First-principles data

In3PSb2 [P-3m1] / GGA-PBEsol / average DOS within approximately ±0.4 eV of the Fermi level: 0.477 states/eV per atom
V2MoFe [P4/mmm], neutral C interstitial, 32-atom cell / HSE06 (remark: doubtful: the average over energy may be far from the value at the Fermi level itself, and can even change the other way) / average DOS within approximately ±0.4 eV of the Fermi level: 0.335 states/eV per atom
Ag4Zn2Al [Cmmm], Sn substituting for Al, 1 in 4 / HSE12s / average DOS within approximately ±0.4 eV of the Fermi level: 0.246 states/eV per atom
Ni4AuGa3 [P4/mmm] / HSE12s / average DOS within approximately ±0.4 eV of the Fermi level: 0.335 states/eV per atom
monoclinic CuAu2Te4 [C2/m], substitutional Se impurity at the Te site (7-fold site), 1 in 16 / GAM / average DOS within approximately ±0.4 eV of the Fermi level: 0.493 states/eV per atom
rhombohedral Hf2MnFe3 [R-3m] / BEEF-vdW / average DOS within approximately ±0.4 eV of the Fermi level: 0.905 states/eV per atom / near-E_F spin polarization: 10.57 % / largest local magnetic moment (spin contribution): 1.782 μ_B
rhombohedral Sc5Ti3N8 [R-3m], neutral N vacancy (next to 4 Sc and 2 Ti), 32-atom cell / HSEsol / average DOS within approximately ±0.4 eV of the Fermi level: 0.226 states/eV per atom
Heusler HfCu2Al [Fm-3m], Au substituting for Cu, 1 in 16 / AM05 / average DOS within approximately ±0.4 eV of the Fermi level: 0.298 states/eV per atom
hexagonal ScPtGa [P-62m] / MS0 / average DOS within approximately ±0.4 eV of the Fermi level: 0.547 states/eV per atom
monoclinic Ca3Ni2Ga3 [P2_1/m], substitutional Sc impurity at the Ca site (9-fold site), 1 in 12 / r²SCAN / average DOS within approximately ±0.4 eV of the Fermi level: 0.615 states/eV per atom
Pt2CuZn [R-3m], neutral Pt vacancy, 36-atom cell / HSEsol / average DOS within approximately ±0.4 eV of the Fermi level: 0.356 states/eV per atom
hexagonal U2CuAuSn2 [P-6m2], substitutional Ga impurity at the Sn site (next to 2 Au, 3 Cu and 6 U), 25% Ga / rVV10 / average DOS within approximately ±0.4 eV of the Fermi level: 1.398 states/eV per atom / near-E_F spin polarization: 51.78 % / net spin magnetic moment per cell: 11.69 μ_B / largest local magnetic moment (spin contribution): 2.353 μ_B